DFT results

compound  case  method  remark  result
Mo(cyclo[C(CHCH3)CHCHCHCHCH])(PhEt) adsorbed on Mo(110)  PhEt: ethylbenzene  rev-vdW-DF2  -  shortest molybdenum-molybdenum bond from adsorbate to surface 2.40 angstrom; closest C(ads)–Mo(surf) contact 2.14 angstrom; closest H(ads)–Mo(surf) contact 2.03 angstrom; longest C–C bond in the adsorbed species 1.53 angstrom; longest molybdenum-carbon bond length in the adsorbate 2.42 angstrom; longest carbon-hydrogen bond length in the adsorbate 1.16 angstrom
low-density non-crystalline InGaZnO<sub>4</sub> (mass density 5.53 g/cm³)  O atom (bonded to 1 Ga and 2 Zn; 3.81 Å from the defect) at an O vacancy (charge 0; the missing O was bonded to 1 In, 2 Ga and 1 Zn; nearest metals Zn at 1.5 Å, Ga at 1.7 Å, Ga at 2.3 Å, In at 2.4 Å and Ga at 3.7 Å)  r2SCAN meta-GGA  such values missed their lab check; a learned potential made the glass; the sign means little, as η is near 1  ¹⁷O QCC (C_Q) -3.77 MHz; EFG asymmetry parameter η 0.97